r2SCAN+rVV10 gives a MoSe₂ multilayer of 5 layers in the AbA BcB CaC BcB AbA stacking order (stacking listed bottom to top, anions in uppercase) (remark: not checked against measurements) a computed band gap of 1.09 eV.

GGA-PBEsol gives antipolar orthorhombic (Pbca) HfO2 with N on 3.12% of the anion sites and compensating vacancies on 1.56% of the O sites (clamped to the polar phase's (001) plane at -2% biaxial strain, in its own lowest orientation, Hf32O61N2 cell) (remark: not checked against measurements) a computed band gap (counting any defect levels) of 3.34 eV.

LDA gives a 6-layer stack of BN in Ab Bc Ca Bc Ca Bc stacking (stacking listed bottom to top, anions in uppercase) (remark: not checked against measurements) a computed band gap of 4.01 eV.

r²SCAN predicts that (Sr,Ta)-codoped Hf₀.₅Zr₀.₅O₂ in the non-polar Pbcn phase, with Sr on 3.12% and Ta on 6.25% of cation sites (zero stress, one Zr₁₅Hf₁₄Ta₂SrO₆₄ special quasirandom structure (SQS)) (remark: not checked against measurements) has a computed band gap (counting any defect levels) of 4.62 eV.